{"compound": "Zr2CSn MAX phase", "system": "(11-20) face, 5.0 Å film", "method": "GGA-PBE", "calculated VBM–CBM gap [eV]": 0.00}
{"compound": "NbSSe", "space_group": "P63mc", "system": "2D sheet, 2 layers", "method": "LDA", "remark": "doubtful: it includes the strain energy of another functional's geometry", "cleaving energy [J m⁻²]": 0.34}
{"compound": "MnCdSeTe", "space_group": "R3m", "method": "GGA-PBEsol", "remark": "not the ground state", "softest optical mode frequency at q = 0 (negative if unstable) [1/cm]": 35.01}
{"compound": "MnP-type NiSi", "space_group": "Pnma", "system": "(010) surface, 10.2 Å film", "method": "GGA-PBEsol", "D(E) averaged from about 0.2 eV below to about 0.2 eV above E_F [states/eV per atom]": 0.358}
{"compound": "Ge3C", "space_group": "P3m1", "method": "LDA", "D(E) averaged from about 0.2 eV below to about 0.2 eV above E_F [states/eV per atom]": 0.201, "average Fermi velocity [10⁵ m/s]": 4.759}
{"compound": "α-potassium hydrogen fluoride", "system": "(100) face, 13.7 Å film", "method": "r²SCAN", "height difference between the highest and lowest nuclei in the film [Å]": 12.71, "shortest interatomic distance d_min [Å]": 1.066}
{"compound": "Bi2Sb2Se3S3", "space_group": "Cm", "method": "PBE0@PBE", "calculated direct gap E_g,dir [eV]": 0.644}
{"compound": "B3SbAs2", "space_group": "Imm2", "system": "(010) face, 15.7 Å film", "method": "SCAN", "remark": "doubtful: it includes the strain energy of another functional's geometry", "surface formation energy [J m⁻²]": 1.66}